First-principles data

Task: estimate the PBEsol on HSE06 geometries result for the model's 21 Y atoms bonded to six O in the amorphous Y2O3 in a stack of a-Y2O3 on a-SiO2 (remark: atoms' shifts narrowly missed their lab check; one small model of the interface).
Answer: mean initial-state Y 3d BE shift vs. the mean line inside the a-Y2O3 0.16 eV, lowest value of the initial-state Y 3d core-level shift (CLS) with the mean line inside the a-Y2O3 layer taken as zero -0.54 eV and maximum Y 3d binding-energy shift in the initial-state approximation, referenced to the mean in the amorphous Y2O3 interior 0.75 eV